Simulation summary

At the HSE06 level, ZnSrSi (space group C2/m) shows a computed band gap of 0.00 eV.

At the HSE06 level, Ga6Ag2Mg (space group P21/c) shows a computed band gap of 0.00 eV.

According to r2SCAN, Pt3BaP (space group P4/nmm) has a G of 48.6 GPa, a modulus of elasticity of 130 GPa, a Poisson's ratio of 0.33, a ρ of 12.8 g cm⁻³, an incompressibility K of 128 GPa and an A_U of 0.08.

According to r2SCAN shifted to the HSE06 gap, Rb2O2F2 (space group P21/c) has a RI (long-wavelength limit) of 1.38, an electronic dielectric constant of 1.92, a RI at 589 nm of 1.39, a zero-frequency electronic birefringence Δn(0) of 0.075, an optical birefringence at 589 nm of 0.078 and an Abbe number V_d of 60.

According to r2SCAN, NbNiRuZn (space group F-43m) has a mean net atomic charge of Nb from Bader analysis of 1.23 e, a mean net atomic charge of Ni from Bader analysis of -0.42 e, a mean net atomic charge of Ru from Bader analysis of -0.96 e and a mean net atomic charge of Zn from Bader analysis of 0.15 e.

According to r2SCAN, AlMg2NaF8 (space group Cmmm) has a distance to the convex hull of 32 meV per atom, a cohesive energy of 4.95 eV/atom and a ρ of 3.15 g cm⁻³.

At the r2SCAN+U level, Mn3La2SrO9 (space group P-3c1) shows an E_f of -2.88 eV/atom.

At the r2SCAN level, Zn6Sr5 (space group Cmmm) shows a colour parameter L* of 85, a redness (a*) of -2, a color parameter b* of 9 and a colour coordinate C* (CIELAB) of 10.